DFT results

extra titanium atom in an interstitial position near the (001) Si/SiO2 boundary (atomistic model 2), 1.0 Å into the Si from interface 1, bonded to 3 O + 1 Si at charge +2, bonded to 3 O + 1 Si at charge -1 by r²SCAN (remark: one site in one model; one charge is only metastable; not converged with the cell's size) -> thermodynamic transition level ε(+2/+1) relative to the Si valence band maximum -0.82 eV
the aqueous cleavage of the Si-O bond of Si(OH)3-OSi(OH)3 (a cluster model of SiO2) by H3PO4, no further explicit waters, etchant at 1 mol/L, associative path by ωB97M-V/SMD//B3LYP-D4 (remark: this method missed its lab check) -> ΔE_elec of the reactant complex vs. separated reactants -69.6 kJ/mol, relative electronic energy of TS1 (Si–O formation and H transfer, separated reactants set to zero) 17.4 kJ/mol, Eel(adduct intermediate) − Eel(separated reactants) 4.8 kJ/mol, product complex (PC) electronic energy relative to infinitely separated reactants -42.5 kJ/mol
perovskite SrZrO3 supercell of 8 formula units with 1 Zr replaced by Sr and 1 O removed, minimum-energy configuration among those sampled, fully optimized, P1 symmetry, a ≤ b ≤ c in pseudocubic notation by r²SCAN+rVV10 (remark: not checked against measurements; includes local shifts around the defects) -> average Zr polar off-centering along a 0.061 Å, b component of the average Zr polar displacement 0.016 Å, polar displacement parallel to c averaged over zirconium sites 0.035 Å
clean Mo(110) surface, C atom (bonded to 3 H and C; one of 8 alike) of intact adsorbed Ti(OiPr)4, surface coverage 0.65 nm⁻² by PBEsol ΔSCF on r²SCAN+rVV10 geometries (remark: not checked against measurements) -> core-level C 1s binding-energy shift (relative to C bonded to 3 H and C in gaseous Ti(OiPr)4, after adding the adsorbate-free surface's work function) -0.27 eV
amorphous mixed oxide of indium, gallium and zinc in the atomic proportions 2:1:3, Zn atom (bonded to 4 O; 3.56 Å from the defect) at an O vacancy holding one H (charge +1; as H on metal; the missing O was bonded to 2 In and 1 Ga; nearest metals In at 2.1 Å, In at 2.3 Å, Ga at 2.7 Å, Zn at 3.0 Å and Ga at 3.2 Å) by HSE06 on r²SCAN geometries (remark: such values missed their lab check; a learned potential made the glass; includes a lasting rearrangement of the glass) -> ⁶⁷Zn quadrupolar coupling constant C_Q 22.2 MHz
a-GaZnO (Ga:Zn = 1:5), O atom (bonded to 4 Zn; 3.50 Å from the defect) at interstitial H (charge -1; as H on metal; nearest metals Zn at 1.7 Å, Zn at 1.7 Å, Zn at 2.2 Å, Zn at 2.8 Å and Zn at 3.4 Å) by r²SCAN (remark: such values missed their lab check; a learned potential made the glass; usually not the lowest form at this charge) -> ¹⁷O NMR quadrupolar coupling parameter C_Q -1.51 MHz, electric field gradient asymmetry parameter 0.76
monoclinic HfO2 (P2_1/c), zirconium–sulfur defect pair (Zr_Hf–S_O), charge +1, spin 1/2, on the O site with 3 Hf at a mean 2.08 Å, about C1 symmetry, nucleus: S with 2 O at 2.35 to 2.58 Å, 3 Hf at 2.43 to 2.78 Å and 1 Zr at 2.89 Å, part of the defect and with the most spin by DD-PBE0 on HSE06 geometries (remark: this charge is never the stable one; the isotropic part lacks core polarization) -> isotropic component of the sulfur-33 hyperfine interaction 24.9 MHz, anisotropic ³³S hyperfine parameter b (A∥ = a + 2b) 58.3 MHz
anatase TiO2 (I41/amd), Al on Ti's site next to Y on Ti's site, in its lowest form at each charge by r²SCAN (remark: not checked against measurements) -> defect relaxation volume in charge state -2 at EF = E_VBM 12.0 Å^3, relaxation volume of the defect with charge -2, electron chemical potential at the CBM 13.1 Å^3, formation energy shift per percent of tensile biaxial (001) strain, q = -2, at EF = EV -196 meV/%, rate of change of the formation energy with uniaxial-stress tensile strain along [100], q = -2, Fermi energy at the valence band edge, lowest value over orientations -84 meV/%, max. dE_f/dε over orientations (uniaxial stress ∥ [100], tensile ε > 0, q = -2, EF = E_VBM) -75 meV/%
substitutional Ag at the Ti site 1.1 Å below the Si/Ti-terminated Ti5Si3(0001) surface by rev-vdW-DF2 -> z(Ag) − z(top atoms of clean surface) -0.97 Å, distance of Ag from the ideal lattice position 0.16 Å, r(Ag–nearest Si) 2.58 Å, r(Ag–nearest Ti) 2.83 Å, atoms-in-molecules (AIM) charge of silver -0.48 e, maximum host-atom displacement 0.08 Å
threefold-coordinated Ga atom with one dangling bond and three N neighbours, near the interface between SiO2 and the polar faces of Al0.25Ga0.75N, 0.6 Å into the Al0.25Ga0.75N from interface 1, the metal face, (0001), of Al0.25Ga0.75N against SiO2, total charge 0, reaction: among the atoms of Ga-Cl + H2O, a step that breaks Al-Cl and forms Al-O by HISS (remark: one path at one site in one model; the reactants have a lower arrangement; not checked against measurements) -> ΔEIS relative to a lone neutral passivated DB and H2O gas 0.11 eV
MoSi2 (P6_222), C40, tension ∥ [10-10], all other σij = 0 by RPBE (remark: not checked against measurements; treated as a metal, though r2SCAN gives it a small gap) -> engineering strain at the peak of the tensile stress–strain curve 13.9 %
clean Ru(0001) surface, band of the rock of CH3 bonded to C (mixed with the symmetric N-C stretch of CH bonded to two C and N; the 4th highest in wavenumber of 5 such; one mode per cell) at the reacting site after the step SiH3(NiPr2) → SiH3* + NiPr2*, 1.0 nm² per periodic cell by r²SCAN+rVV10 (remark: not checked against measurements; the product may have lower forms) -> integrated IR absorption intensity per cell, polarised along the surface normal 1.1 km/mol
fluorinated m-ZrO2(-111), F areal density 18.0 × 10¹⁴ cm⁻², ligand transfer F* + CCl4 → Cl* + CFCl3, which hands Cl to a top Zr atom (originally bonded to 5 F and 3 O), 1.33 nm² slab cell by r²SCAN+rVV10 (remark: this method missed its lab check on barriers; other bonds change too; the product has a lower form; the saddle may be that of another motion; the starting site has a lower form; the surface is metastable, as it has a lower form) -> highest overall barrier between any state and a later state, with the desorption step counted 1.40 eV
Pd on Ni's site in amorphous Ni55W45, mean over sites by PBEsol on r²SCAN geometries (remark: not checked against measurements; a learned potential made the glass; some hops end in hardly any well; only 2 sites gave a value; sites were chosen for an easy hop of the host's atom) -> barrier to jump into a neighbouring Ni vacancy 0.97 eV
alpha-cristobalite SiO2 (101) surface carrying 4.9 × 10¹⁴ single silanols/cm², band of the C-C stretch of CH bonded to two C and Hf (the lower in wavenumber of 2 such; one mode per cell) at the reacting site after the step O-H* + Hf(MeCp)2Me(OMe) → O-Hf(MeCp)Me(OMe)* + MeCpH, 1.6 nm² per periodic cell by r²SCAN+rVV10 (remark: the product may have lower forms) -> average interatomic distance in the bonds that stretch 1.418 Å, k∥ (Cartesian, interatomic, along the bond) 28.1 eV/Å²
C adatom on the Al-terminated Al3Ti(110) surface, C coverage 1.4 atoms/nm², lowest-energy site by rev-vdW-DF2 (remark: this method missed its lab check on pure metals) -> formation energy of adsorbed carbon from CH4(g) with 2 H2(g) as byproduct (negative means exothermic) 2.16 eV
W (Im-3m), Rh_W at the 71° mixed 1/2⟨111⟩ dislocation, slip vector 1/2⟨111⟩ on (110), line sense along ⟨111⟩, one defect per 8.2 Å of dislocation length by GGA-PBEsol -> Rh nearest-neighbour distance at the dislocation core 2.48 Å, Löwdin charge on Rh at the dislocation core 0.22 e, distance r from the core center, most stable site 1.3 Å, excess Voronoi volume of its most stable site in the clean dislocation core -3.1 %
gas-phase abstraction reaction of Ta(CH3O)5 with CH3 to give Ta(CH3O)4(HCHO) and CH4 by PBE0-D3(BJ)//ωB97X-D3(BJ) (remark: the same calculation in ωB97M-V missed its lab check on activation energies) -> enthalpy barrier at 298 K with respect to the free reactants on the doublet potential energy surface 23.3 kJ/mol
wurtzite Al0.67Sc0.33N(0001) film sandwiched between two W(110) electrodes under short-circuit boundary conditions, 8 cation planes thick, ordered alloy with zigzag chains of the rarer cation, bcc W strained to fit the film, abrupt single-domain model, with 1 N added for each outermost cation at its top interface, polarized away from the top interface by PBEsol on r²SCAN+rVV10 geometries (remark: not checked against measurements; an electrode reconstructed; includes any change in the interface's reconstruction) -> energy relative to the stoichiometric interface (N2 reference at 0 K, uncorrected) -0.46 eV per N added
a-GaZnO (Ga:Zn = 1:1), Zn atom (neighbours O at 1.95, 1.98, 2.06, 2.10 and 2.44 Å; nearest metal Zn at 2.98 Å; 3.72 Å from the defect) at interstitial H (charge +1; as a hydroxyl; nearest metals Ga at 2.4 Å, Ga at 2.5 Å, Ga at 2.6 Å, Zn at 2.9 Å and Zn at 3.1 Å) by r²SCAN ΔSCF (remark: not checked against measurements; a learned potential made the glass; includes a lasting rearrangement of the glass; without the cell's charged background, about 0.2 eV higher per unit of positive charge) -> Zn 2p binding energy relative to the average for zinc in the defect-free film -0.04 eV
(110)-oriented aluminum with 8.9 × 10¹⁴ oxygen atoms/cm² added to its bare surface, recoil ejection of Al from the surface, one trajectory following a 15.51 eV push of Al directly away from the surface along its normal, 2 Al-Al and 4 Al-O bonds holding it, 0.49 Å beneath the uppermost atom, 0.90 nm² cell at 0 K by r²SCAN molecular dynamics -> restoring force on Al at 5.2 fs 4.58 eV/Å, restoring force on Al at 10.76 fs 3.07 eV/Å, restoring force on Al at 15.73 fs 5.04 eV/Å, restoring force on Al at 22.37 fs 3.52 eV/Å, restoring force on Al at 29.88 fs 3.02 eV/Å, restoring force on Al at 36.9 fs 2.60 eV/Å
substitutional carbon (C_O) with additional hydrogen near the a-SiO2/a-InGaZnO4 heterointerface, within non-crystalline InGaZnO4, 6.4 Å from interface no. 2 by r²SCAN (remark: one site in one model; includes a wider rearrangement of the stack; an unsure charge correction; its depth differs with its charge; not checked against measurements) -> defect passivation energy, H2 molecule reference, mid-gap Fermi level of amorphous InGaZnO4 (negative = energy released) -1.31 eV
gaseous S(OiPr)2⁻, doublet, anion of: diisopropoxosulfur by ωB97X-D3(BJ) -> r(S-O) (center to ligand) 1.862 Å, O–S–O valence angle 160 °
Si dangling bond (backed by three N) after Br addition, near the interface of Si3N4 on the polar faces of GaN, interface 2, GaN (000-1) (N face)/amorphous Si3N4, d = 1.0 Å into the Si3N4 by TASK (remark: one site in one model; shallow levels aren't counted; a lower structure may be missing; the passivant doesn't stay bonded at the defect; the defect moves or rebonds away from this site; a nearby site is lower; a lower state of another sort isn't counted; its rebonding leaves an atom further out short of a bond) -> equilibrium charge state with EF = E_VBM of GaN 2 e, lowest-energy charge state with the Fermi level at the GaN CBM 0.00 e
bare Pt(111), C atom (in CH3; bonded to 3 H, and to Pt of the surface; one of 3 alike) of the adsorbed product of the step AlMe2* → AlMe* + Me* (earlier: AlMe3 monomer dissociates at its bond to Me), coverage 0.94 per nm² by PBEsol ΔSCF on r²SCAN+rVV10 geometries (remark: its lab check passed, but had no case like this; one Me had left the Al atom beforehand, which the equation doesn't show; the program warned about the relaxation's electronic state; the product may have lower forms) -> C 1s binding energy (referenced to the Fermi level, calibrated to one measured line) 282.95 eV
a Si vacancy near the interface of HfSiO4 on Si(001), 4.6 Å into the Si from interface 1, the upper (001) face of Si against HfSiO4, at a site bonded to 4 Si by HSE (remark: one site in one model; one charge is only metastable; a nearby site is lower; a lower state of another sort isn't counted; not converged with the cell's size; this method missed its lab check) -> thermodynamic transition level ε(+2/+1) relative to the Si valence band maximum -0.17 eV, depth of the (+2/+1) transition level below the Si conduction band edge 1.29 eV, Fermi level above the amorphous HfSiO4 VBM at which charge states +2 and +1 have equal formation energy 2.64 eV, E_CBM(a-HfSiO4) − ε(+2/+1) 3.26 eV
bilayer of GaSe-type Ga2SSe (S-Ga-Ga-Se from the bottom) on GaSe-type Ga2SSe (Se-Ga-Ga-S from the bottom) with its upper layer shifted 7/12 of the cell's long diagonal from AbbA AccA stacking, sites lettered from the bottom, anions in capitals, AbbA BaaB is at 1/3 by r²SCAN+rVV10 (remark: not checked against measurements) -> ΔE relative to AbbA BaaB stacking 10.06 meV per unit cell, van der Waals gap (distance between facing atomic planes) 3.212 Å
BN, recoiling N atom, hexagonal BN structure, bonded to 3 B, 192-atom cell at 0 K, at r2SCAN+rVV10's lattice, kicked along [0.16 -1 0.84 0.47], 60° from pointing at a bonded neighbour, on a line that passes 1.0 Å from the N atom 4.2 Å ahead, one trajectory after a recoil of 24.8 eV by r²SCAN molecular dynamics -> number of boron vacancies remaining 0.00, number of nitrogen vacancies remaining 1, number of surviving interstitials, off-site atoms and antisites 2, like-atom replacement count 0.00, final PKA displacement 3.8 Å
reaction Rh(C2H4)2(Cp)* → Rh(C2H4)(Cp)* + C2H4* on Rh(111) precovered with 7.6 CO per nm², slab cell with a surface area of 1.57 nm² by rev-vdW-DF2 -> Rh-C bond length in the transition state (breaking bond) 4.04 Å, modulus of the imaginary harmonic frequency of the transition structure on a rigid slab 92 cm⁻¹, net Bader charge of the adsorbate at the transition state 0.57 e, zero-point energy contribution to the forward activation barrier -0.02 eV
ordered Hf0.5Zr0.5O2 (Cmmm), scandium substitutional on zirconium by HSE (remark: a further charge may be stable; not checked against measurements) -> most positive thermodynamically stable charge state 1 e, lower end of the stable charge-state range -1 e
Si (Fd-3m), substitutional W on the Si site at a perfect screw dislocation, Burgers vector 1/2⟨110⟩, line along ⟨110⟩, core structure: glide set, reconstructed with a double period, one defect per 15.4 Å of line by HSE06 on r²SCAN geometries (remark: the same calculation in r2SCAN missed its lab check) -> binding energy to the dislocation in charge state 0 (positive = attractive) 1.06 eV, binding energy to the dislocation in charge state -1 (positive = attractive) 1.26 eV
gaseous trihydrido(trimethylamine)aluminium (AlH3(NMe3)), N atom (bonded to 3 C and Al), single molecule in vacuum by all-electron r²SCAN ΔSCF on r²SCAN+rVV10 geometries (remark: its lab check passed, but lacked some of these elements) -> XPS chemical shift of N 1s vs. N bonded to 3 H in NH3(g) 1.06 eV